Calculated properties

[rev-vdW-DF2] Si(CH₃)₃(OH)* fragmentation step giving Si(CH₃)₃* + OH* on an Ru(0001) slab (remark: this method missed its lab check): activation barrier relative to the adsorbed reactant = 1.08 eV, ETS − E(gas-phase reactant) = 0.18 eV
[optB88-vdW//rev-vdW-DF2] CHCHCHCHCHO(a) → CHCCHCHCHO(a) + H(a) on the Mo(110) facet (remark: the same calculation in rev-vdW-DF2 missed its lab check): activation barrier relative to the adsorbed reactant = 0.38 eV